Simulation summary

According to r2SCAN, MnAu2 (I4/mmm) has a plasma frequency of 6.85 eV, a rms Fermi velocity of 9.63 ×10⁵ m/s, a resistivity times mean free path of 11.2 ×10⁻¹⁶ Ω m², a lowest plasma frequency of 6.76 eV, a highest plasma frequency of 6.90 eV and a resistivity times mean free path along best axis of 10.9 ×10⁻¹⁶ Ω m².
At the r2SCAN level, NbMoRhIr (Pmmm) shows a plasma frequency of 7.59 eV, a rms Fermi velocity of 6.75 ×10⁵ m/s, a resistivity times mean free path of 6.18 ×10⁻¹⁶ Ω m², a lowest plasma frequency of 7.56 eV, a highest plasma frequency of 7.61 eV and a resistivity times mean free path along best axis of 5.91 ×10⁻¹⁶ Ω m².
At the r2SCAN level, the titanium tungsten carbide TiWC (No. 14) shows a plasma frequency of 3.03 eV, a rms Fermi velocity of 4.18 ×10⁵ m/s, a resistivity times mean free path of 23.3 ×10⁻¹⁶ Ω m², a lowest plasma frequency of 2.88 eV, a highest plasma frequency of 3.20 eV and a resistivity times mean free path along best axis of 20.5 ×10⁻¹⁶ Ω m².
At the r2SCAN level, RhIrB (Fdd2) shows a plasma frequency of 2.80 eV, a rms Fermi velocity of 2.01 ×10⁵ m/s, a resistivity times mean free path of 14.4 ×10⁻¹⁶ Ω m², a lowest plasma frequency of 2.60 eV, a highest plasma frequency of 3.09 eV and a resistivity times mean free path along best axis of 13.2 ×10⁻¹⁶ Ω m².